| Formula | Symmetry | System | Functional | Result |
|---|---|---|---|---|
| MgSnGe2O4 | Amm2 | - | rVV10 | crystallographic density D_x 4.402 g/cm^3; nearest-neighbor distance averaged over all atoms 2.040 Å; lattice parameter a 3.980 Å; unit-cell edge length b 7.191 Å; lattice constant c 9.284 Å; mean bond length at the Sn site for 4-fold coordination 2.221 Å |
| ordered Si0.75Ge0.25O2 | P1 | - | HSE06@PBE | theoretical largest energy gap near the Fermi level 6.713 eV; theoretical energy gap between occupied and unoccupied states 6.713 eV |
| W2AuAl5 | P4/mmm | - | DFT-PBE | DOS within ~0.4 eV of E_F 0.289 states/eV per atom |
| CaGaGeH(11-20) slab | P3m1 | slab thickness = 8.3 Å | DFT-r2SCAN | EA 3.49 eV |